Crystal, Space group, Case, Theory, Result
GeSn2, P3m1, +4.5% uniaxial strain along [0001], GFN1-xTB (tight binding), V/N 30.8 Å³ per atom
trigonal Mg2Hf4CN, #164, -, MACE-MPA-0 (machine-learned potential), "single-crystal elastic constant C44 23.59 GPa; ν_VRH 0.346; longitudinal sound speed in the polycrystalline material 3.701 km/s; speed of sound (shear waves, polycrystal) 1.794 km/s; Debye temperature from elastic constants 231.0 K"
orthorhombic intermetallic W2CoRh, #25, -, vdW-DF-cx, density of electronic states g(E) within roughly 0.2 eV on either side of the Fermi level 0.813 states/eV per atom; Fermi-surface average of vF 4.337 10⁵ m/s; orientationally averaged unscreened plasma frequency 5.970 eV; direction-averaged ρλ 7.073 10⁻¹⁶ Ω m²
Mg3BN3, P63/m, -, hybrid DFT (HSE06), calculated Eg (direct) 3.774 eV; reciprocal of the direction-averaged inverse hole effective mass 1.717 mₑ